Calculated properties

Calculations on monoclinic N4RuTiZr2(010) (P2_1/m) (4.8 Å film) with HSE06 (remark: doubtful: it includes the strain energy of another functional's geometry) yield a surface energy of 2.50 J/m².